DFT results

Cu (space group Fm-3m), F atom adsorption on the (111) surface, unreconstructed (332) vicinal face with 11.7 Å terraces, close-packed B ledges (triangular microfacets) decorated with one fluorine atom per 7.6 Å, each attached to 2 Cu of the ledge's top edge
functional: PBEsol
remark: converged only to about 0.04 eV
WF shift vs. the pristine surface: 0.49 eV

Mo (space group Im-3m), aluminum impurity atom on the (110) facet, unreconstructed vicinal (5 4 -1) surface, steps along [1-11], terrace width 11.5 Å, one Al per 8.1 Å of step length, Al substituting for a step-edge Mo atom
functional: PBEsol
remark: converged only to about 0.04 eV
WF shift vs. the pristine surface: 0.00 eV

Ru (space group P63/mmc), O atom adsorption on the (0001) surface, A-type step (close-packed, square microfacet) on the unreconstructed stepped (01-19) surface, terraces averaging 10.5 Å in width between alternating A- and B-type steps, O adsorbed in an hcp hollow at the terrace center, coordinated to 3 terrace Ru, 1 O per 8.1 Å of step length
functional: PBEsol
remark: converged only to about 0.04 eV
WF shift vs. the pristine surface: 0.03 eV

Ni (space group Fm-3m), gold impurity atom on the (111) facet, Au adatom at an fcc hollow site on the terrace, unreconstructed vicinal (557) surface, A-type steps, terrace width 12.0 Å, one Au per 7.3 Å of step length
functional: PBEsol
remark: converged only to about 0.04 eV
WF shift vs. the pristine surface: -0.21 eV